We ran r²SCAN on O on S's site next to Ta on Mo's site in 2H-MoS2 (P63/mmc) (2H polytype, at the measured lattice, charge -1, atom: Ta with 1 O at 2.06 Å and 5 S at 2.44 to 2.45 Å, part of the defect) and found that its Ta Bader charge q (ground state) is 1.88 e. We ran r²SCAN on tantalum interstitial in amorphous Al2O3 (defect charge 0, energetically preferred site of each cell, arithmetic mean over cells) (remark: a learned potential made the glass) and found that its atoms-in-molecules (AIM) charge on Ta is 0.73 e and its net magnetic moment (spin) is 1 μB. When TaN (P-6m2, no. 187) (isostructural with WC) is calculated with r²SCAN, the q_Bader(Ta), 6-fold N-coordinated site is 1.63 e and the q_Bader(N), 6-fold Ta-coordinated site is -1.63 e. We ran r2SCAN on r2SCAN+rVV10 geometries on a surface Ta atom (bonded to 10 Ta, and to F of the adsorbate; 0.1 Å above the adsorbate-free surface's top heavy atom; one of 6 alike) beside reacted WF6 (split into F4W (on Ta) and 2 × F (on Ta)) on bare (110)-oriented tantalum surface (adsorption density 0.81 nm⁻²) (remark: other products may be lower) and found that its ground-state QTAIM charge of Ta is 0.08 e, its Bader charge on Ta in the core-hole state, including the charge of the hole is -0.57 e and its range of initial-state Ta 4f7/2 core-level shifts among like atoms (max − min) is 0.54 eV. When interstitial tantalum in monoclinic HfO2 (charge +3, atom: Ta with 7 O at 2.03 to 2.35 Å and 1 Hf at 2.52 Å, part of the defect) is calculated with r²SCAN (remark: the ground state's spin is unsure), the Ta Bader charge q (ground state) is 2.17 e. When an extra Ta atom in amorphous SiO2 (charge 0, mean over cells) is calculated with r²SCAN (remark: a learned potential made the glass), the Bader charge of Ta in the initial state of the migration is 1.97 e, the N↑ − N↓ in the initial state of migration is 1 μB, the d_NN(Ta) in the initial state of migration is 1.89 angstrom and the strain energy of the glass in the initial state of migration is 13.79 eV. We ran r2SCAN on r2SCAN+rVV10 geometries on a Ta atom (in C12H29N3Ta; bonded to 3 N, and to 2 O of the surface) of the adsorbed product of the step O-H* + Ta(NtBu)(NEt2)3 → O-Ta(NtBu)(NEt2)2* + HNEt2 on a-Ta2O5 functionalized with OH at 4.7 groups/nm² (adsorption density 0.79 nm⁻²) (remark: one small patch, and a learned potential made the glass; the surface is metastable, as it has a lower form; the product may have lower forms) and found that its ground-state QTAIM charge of Ta is 2.52 e, its Bader charge on Ta in the core-hole state, including the charge of the hole is 2.32 e and its change in adsorbate Bader electron population from the ground state to the core-hole state (overestimates electron transfer) is 0.23.